DFT results

r2SCAN+rVV10 gives Sm-doped monoclinic ZrO2 (P21/c) with Sm on 12.5% of cation sites and charge-compensating vacancies on 3.12% of O sites (fully relaxed, single Zr28Sm4O62 SQS) an effective coordination number around Sm of 6.7, a mean Sm bond length of 2.335 Å, an effective coordination number around Zr of 6.5, a mean Zr bond length of 2.137 Å, an effective coordination number around O of 3.3 and a mean O bond length of 2.152 Å.